Fe6GaSb3 (P63/m) by r2SCAN → D_calc 7.48 g/cm³, energy relative to the most stable decomposition products 134 meV atom⁻¹, atomization energy per atom 3.77 eV per atom, electronic density of states at the Fermi level N(EF) 0.44 per eV per atom
NdAlO3 (Imma) by r2SCAN → D_calc 6.87 g/cm³, energy relative to the most stable decomposition products -74 meV atom⁻¹ [expt.: NdAlO3 (perovskite, R-3c): density = 6.89 g/cm³ (from unit-cell volume)]
ordered K0.5Li0.5CuSi2O6 (C2/m, No. 12) by r2SCAN+U → D_calc 3.36 g/cm³, energy relative to the most stable decomposition products 39 meV atom⁻¹
ordered AlSb0.5As0.5 (R3m, No. 160) by r2SCAN+rVV10 → D_calc 4.02 g/cm³, energy relative to the most stable decomposition products 44 meV atom⁻¹, atomization energy per atom 3.71 eV per atom
Li2O6PbTe (R3, No. 146) by r2SCAN+rVV10 → D_calc 6.43 g/cm³, energy relative to the most stable decomposition products 29 meV atom⁻¹, atomization energy per atom 4.09 eV per atom
GeMg3Te (P4/nmm, No. 129) by r2SCAN+rVV10 → D_calc 3.54 g/cm³, atomization energy per atom 2.97 eV per atom
Ba4Cu3O9Sc (Pm-3n, No. 223) by r2SCAN+U → D_calc 6.14 g/cm³, energy relative to the most stable decomposition products -6 meV atom⁻¹, electronic density of states at the Fermi level N(EF) 0.13 per eV per atom
CaFe2Sb2(PO4)5(SO4) (P1) by r2SCAN+U → D_calc 3.58 g/cm³, energy relative to the most stable decomposition products 33 meV atom⁻¹